DFT results

1. K2 Pd3 Te4 (Fmmm), (001) surface, 13.5 Å film: PBEsol ionization potential 3.48 eV
2. Al3 Mg1 Ru2 (P4/mmm), copper replacing magnesium (Cu(Mg)), 1 in 9: optB88-vdW (remark: doubtful) DOS within ~0.4 eV of E_F 0.289 states/eV per atom
3. Y4RuCu2Zn (R-3m), (11-20) surface, 12.2 Å film: HSE06 DOS within ~0.2 eV of E_F 0.572 states/eV per atom
4. Ag1 In1 Se3 Sn1 (Cmcm): HSE06 calculated bandgap 1.41 eV
5. Al1 La14 Y1 (P4/mmm), neutral lanthanum vacancy (V(La)) (site 4 of 5), 32-atom cell: HSE12s DOS within ~0.4 eV of E_F 1.254 states/eV per atom
6. Hf4 Mg1 Zr5 (P4/mmm), (101) surface, 9.3 Å film: PBEsol specific surface energy 1.83 J m⁻²
7. Hf2Zr2SSe7 (P3m1), neutral S vacancy, 48-atom cell: r2SCAN+D3(BJ) (remark: doubtful: the moment doesn't fit the electron count, so bands are partly filled on this k-mesh) calculated E_LUMO − E_HOMO 0.000 eV
8. B2 PdCu: HSE12s DOS within ~0.4 eV of E_F 0.278 states/eV per atom
9. LaIrGe2 (Cmcm), (001) surface, 8.7 Å film: r2SCAN+SOC WF 3.99 eV
10. ordered In0.6Al0.4As (C2/m): HISS DOS within ~0.4 eV of E_F 0.375 states/eV per atom
11. ordered AlP0.5As0.5 (R-3m), neutral arsenic vacancy (V(As)), 32-atom cell: r2SCAN+SOC DOS within ~0.4 eV of E_F 0.196 states/eV per atom
12. Al2 Eu1 Ga2 (I4/mmm): PBEsol DOS within ~0.2 eV of E_F 0.454 states/eV per atom, spin polarization near the Fermi level 25.50 %, max. atomic spin moment m_s 6.803 Bohr magnetons
13. Ge1 Ni5 Si1 (P4/mmm), zinc replacing germanium (Zn(Ge)), 1 in 4: HSE06 DOS within ~0.4 eV of E_F 0.358 states/eV per atom
14. LuYO4 (Cm): LDA (remark: doubtful) m_e* 1.48 m_0
15. ordered Rb0.5Na2.5As (Immm), neutral rubidium vacancy (V(Rb)), 32-atom cell, from the pure elements: PBEsol formation enthalpy 1.89 eV
16. Pb2SeTe (R3m), (11-20) surface, 6.5 Å film: HSEsol (remark: doubtful: it includes the strain energy of another functional's geometry) specific surface energy 0.32 J m⁻²
17. Nb1 O8 Sr6 (I4/mmm), chlorine replacing oxygen (Cl(O)) (6-fold site), 1 in 16: HSE06 substitution energy 4.53 eV
18. GaSb (R-3m), neutral Sb vacancy, 28-atom cell: r2SCAN mean outward displacement of first-shell atoms from the defect site -0.079 angstrom, max. displacement of host atoms 0.526 angstrom
19. Cl3 Rb1 Sn1 (Amm2): HISS calculated bandgap 1.39 eV
20. Al4 Ir1 Rh1 (C2/m), (010) surface, 7.1 Å film: HSE06 DOS within ~0.2 eV of E_F 0.308 states/eV per atom
21. MnP-type FeAs (Pnma), (001) surface, 8.9 Å film: r2SCAN (remark: not the ground state) net magnetization 0.93 μB/atom
22. Al3 As2 P1 (Cmc2_1), (110) surface, 11.9 Å film: r2SCAN ionization potential 5.78 eV
23. Ag3 Cu1 (P-6m2), (11-20) surface, 8.4 Å film: LDA DOS within ~0.2 eV of E_F 0.277 states/eV per atom
24. N5 Ta1 Ti2 W2 (P3m1), phosphorus replacing nitrogen (P(N)) (next to 3 Ta and 3 Ti), 1 in 20: r2SCAN unit-cell edge length a 2.917 angstrom, lattice constant c 14.10 angstrom, ⟨d⟩ from the doped site to its 6 NNs 2.315 angstrom, relative change in volume per atom 2.675 %
25. As1 P1 (P2_1/m): r2SCAN+D3(BJ) DOS within ~0.2 eV of E_F 0.112 states/eV per atom
26. C2 Ta1 Zr1 (P4/nmm), (001) surface, 9.1 Å film: r2SCAN+SOC specific surface energy 1.64 J m⁻²
27. ordered PtS0.2Se0.8Te (P3m1), bromine replacing selenium (Br(Se)) (site 4 of 4), 1 in 12: r2SCAN DOS within ~0.4 eV of E_F 0.372 states/eV per atom
28. Fe1 Pt3 (P4/mmm): r2SCAN DOS within ~0.4 eV of E_F 0.712 states/eV per atom, max. atomic spin moment m_s 3.536 Bohr magnetons [experiment: Fe1 Pt3 (Pm-3m): ordered moment = 3.3 μB (for Fe)]
29. Hf4 Ni1 Si1 (P4/mcc): PET-OMat-S (machine-learned potential) ΔE_f -0.51 eV per atom
30. P5 Sb1 (P2_1/m): rVV10 calculated bandgap 0.00 eV
31. MgMo2O5 (Cmcm), S substituting for O (next to 1 Mg and 3 Mo), 1 in 30: HSE06 (remark: doubtful: the cell isn't fully relaxed) DOS within ~0.4 eV of E_F 0.113 states/eV per atom
32. B13 C2 (R-3m): PBEsol DOS within ~0.4 eV of E_F 0.219 states/eV per atom